* GaAlP2 (space group P-4m2): r2SCAN meta-GGA lattice thermal conductivity in its best direction at 300 K by the Boltzmann equation in r2SCAN 57.20 W/(m K), rise in the lattice thermal conductivity in r2SCAN at 300 K with one isotope of each element 2.82 %